Au₄In₂Sb(112̄0) [No. 166], slab thickness = 3.6 Å by HSE06 → work function 4.4 eV
Sc₂GeO₂ [No. 139] by MGGAC → density of states within about 0.4 eV of the Fermi level 0.191 states/eV per atom
RbInAs [No. 12], silicon replacing indium (Si_In), 1/12 substitution by r2SCAN+SOC (remark: doubtful: it includes the strain energy of another functional's geometry) → substitution energy 1.4 eV
Zr₁₀CrSb₄As [No. 5], neutral antimony self-interstitial (Sbᵢ), 32-atom supercell, referenced to the pure elements by r2SCAN → formation energy 2.2 eV
PdNi₇ [No. 166] by r2SCAN → density of states within about 0.4 eV of the Fermi level 1.194 states/eV per atom, spin polarisation near the Fermi level -74.58 %, largest spin moment on one atom 0.787 μB
Sc₃BC₃(110) [No. 123], slab thickness = 11.7 Å by HSE06 (remark: doubtful: it includes the strain energy of another functional's geometry) → surface energy 1.2 J/m²
Rh₈Pt [No. 139] by r2SCAN → volume 14 Å³ per atom
In₃GaSe₄ [No. 8] by r2SCAN+D3(BJ) → volume 28 Å³ per atom